monoclinic zirconium(IV) oxide (No. 14), Zr-site Nb complexed with Zr-site La, charge -1, spin 1/2, about C1 symmetry, nucleus: O with 3 Zr at 2.08 to 2.35 Å, 1 Nb at 2.25 Å and 1 O at 2.39 Å, 2.25 Å from the atom with the most spin; DFT-HSE06; principal component of A(¹⁷O) with the smallest absolute value: 2.18 MHz; oxygen-17 hyperfine interaction tensor eigenvalue with the middle absolute value: 4.01 MHz; ¹⁷O A-tensor eigenvalue of largest magnitude: -6.00 MHz; core correction A1c to the ¹⁷O Fermi-contact hyperfine coupling: 0.98 MHz
monoclinic hafnium(IV) oxide, Hf-site Si complexed with O-site S, charge +1, spin 1/2, on the O site with 4 Hf at a mean 2.20 Å, about C1 symmetry, nucleus: O with 1 Si at 1.76 Å and 2 Hf at 2.12 to 2.19 Å, 2.62 Å from the atom with the most spin; DFT-HSE06 (remark: this charge is never the stable one); principal component of A(¹⁷O) with the smallest absolute value: -1.62 MHz; oxygen-17 hyperfine interaction tensor eigenvalue with the middle absolute value: -1.92 MHz; ¹⁷O A-tensor eigenvalue of largest magnitude: -9.16 MHz; core correction A1c to the ¹⁷O Fermi-contact hyperfine coupling: 1.70 MHz
HfZrO4 (Pc), Ta on Hf's site next to Y on Zr's site, polar orthorhombic phase, Hf and Zr in alternate (001) planes, charge -1, spin 1/2, about C1 symmetry, nucleus: O with 1 Ta at 2.14 Å, 2 Zr at 2.14 to 2.28 Å and 1 Hf at 2.22 Å, 2.14 Å from the atom with the most spin; DFT-HSE06; principal component of A(¹⁷O) with the smallest absolute value: 4.29 MHz; oxygen-17 hyperfine interaction tensor eigenvalue with the middle absolute value: 5.34 MHz; ¹⁷O A-tensor eigenvalue of largest magnitude: -5.34 MHz; core correction A1c to the ¹⁷O Fermi-contact hyperfine coupling: 1.24 MHz
rutile germanium(IV) oxide (No. 136), O-site N complexed with O-site N, charge -1, spin 1/2, about C1 symmetry, nucleus: O with 3 Ge at 1.86 to 2.00 Å, 2.68 Å from the atom with the most spin; DFT-HSE06; principal component of A(¹⁷O) with the smallest absolute value: -0.48 MHz; oxygen-17 hyperfine interaction tensor eigenvalue with the middle absolute value: -0.73 MHz; ¹⁷O A-tensor eigenvalue of largest magnitude: -8.47 MHz; core correction A1c to the ¹⁷O Fermi-contact hyperfine coupling: 1.75 MHz
magnesium monoxide (MgO), Mg-site Li complexed with Mg-site Ga, charge +1, spin 1/2, about Cs symmetry, nucleus: O with 1 Ga at 1.99 Å, 4 Mg at 2.08 to 2.18 Å and 1 Li at 2.18 Å, 3.0 Å from the atom with the most spin, mean of 2 alike; DFT-HSE06 (remark: HSE06, which gave the structure, may spread the hole too far); principal component of A(¹⁷O) with the smallest absolute value: 2.22 MHz; oxygen-17 hyperfine interaction tensor eigenvalue with the middle absolute value: 2.26 MHz; ¹⁷O A-tensor eigenvalue of largest magnitude: -8.71 MHz; core correction A1c to the ¹⁷O Fermi-contact hyperfine coupling: 2.91 MHz
C-type yttrium sesquioxide, Y-site Zn, charge -2, spin 1/2, on the Y site with 6 O at a mean 2.28 Å, about C1 symmetry, nucleus: O with 1 Zn at 2.00 Å and 3 Y at 2.24 to 2.29 Å, 2.0 Å from the atom with the most spin; DFT-HSE06 (remark: this charge is never the stable one); principal component of A(¹⁷O) with the smallest absolute value: -33.6 MHz; oxygen-17 hyperfine interaction tensor eigenvalue with the middle absolute value: -34.0 MHz; ¹⁷O A-tensor eigenvalue of largest magnitude: -54.2 MHz; core correction A1c to the ¹⁷O Fermi-contact hyperfine coupling: 4.92 MHz
alpha-Al2O3 (R-3c), Hf on Al's site next to N on O's site, charge -1, spin 1/2, about C1 symmetry, nucleus: O with 3 Al at 1.79 to 1.99 Å and 1 Hf at 2.08 Å, 2.08 Å from the atom with the most spin; DFT-HSE06; principal component of A(¹⁷O) with the smallest absolute value: 7.63 MHz; oxygen-17 hyperfine interaction tensor eigenvalue with the middle absolute value: 8.83 MHz; ¹⁷O A-tensor eigenvalue of largest magnitude: -9.02 MHz; core correction A1c to the ¹⁷O Fermi-contact hyperfine coupling: 2.90 MHz
zircon-type hafnium(IV) silicate, Si-site P complexed with Hf-site La, charge +1, spin 1/2, about C2v symmetry, nucleus: O with 1 Si at 1.62 Å, 1 Hf at 2.20 Å and 1 La at 2.29 Å, 2.64 Å from the atom with the most spin, mean of 2 alike; DFT-HSE06; principal component of A(¹⁷O) with the smallest absolute value: 9.22 MHz; oxygen-17 hyperfine interaction tensor eigenvalue with the middle absolute value: 9.46 MHz; ¹⁷O A-tensor eigenvalue of largest magnitude: -73.0 MHz; core correction A1c to the ¹⁷O Fermi-contact hyperfine coupling: 23.4 MHz
beta-gallium sesquioxide, Ga-site Cd, charge 0, spin 1/2, on the Ga site with 6 O at a mean 2.00 Å, about C1 symmetry, nucleus: O with 3 Ga at 1.85 to 2.05 Å and 1 Cd at 2.21 Å, 3.07 Å from the atom with the most spin; DFT-HSE06; principal component of A(¹⁷O) with the smallest absolute value: 3.13 MHz; oxygen-17 hyperfine interaction tensor eigenvalue with the middle absolute value: 3.25 MHz; ¹⁷O A-tensor eigenvalue of largest magnitude: -21.5 MHz; core correction A1c to the ¹⁷O Fermi-contact hyperfine coupling: 6.93 MHz